| crystal | symmetry | case | method | remark | result |
|---|---|---|---|---|---|
| In₃S₄ | I4₁/amd, no. 141 | indium-site magnesium (6-fold site), 1/12 substitution | DFT (r2SCAN) | - | density of states within about 0.4 eV of the Fermi energy 0.280 states/eV per atom |
| NaCl-type NpTe | - | neptunium-site yttrium, 1/16 substitution | hybrid DFT (HSE06) | - | net spin magnetization integrated over the cell 64.71 μB; maximum local spin moment 3.876 μB |
| Au₈Ni₄Ba | I4/mmm, no. 139 | neutral interstitial boron atom, 26-atom supercell, referenced to the pure elements | MACE-MPA-0 (machine-learned potential) | - | ΔEf 0.75 eV |
| PbGeP₂O₈ | C2/c, no. 15 | germanium-site indium, 1/4 substitution | DFT (PBEsol) | doubtful: the moment doesn't fit the electron count, so bands are partly filled on this k-mesh | net spin magnetization integrated over the cell 0.841 μB; maximum local spin moment 0.053 μB |